Computed values

orthorhombic BiBr<sub>2</sub>F (Immm, #71); r²SCAN+rVV10 shifted to the HSE06 gap; onset of direct absorption at 1 per μm: 3.61 eV; computed onset above band gap: 0.14 eV; onset of direct absorption at 10 per μm: 3.94 eV; direct absorption at 589 nm: 0.00 per μm; efficiency of an ideal solar cell 0.5 μm thick by direct absorption: 0.8 %
triclinic Pb<sub>2</sub>ReF<sub>8</sub> (P-1, #2); r²SCAN+rVV10; mean Bader basin volume (Pb): 20.8 Å³; mean Bader basin volume (Re): 11.3 Å³; mean Bader basin volume (F): 12.7 Å³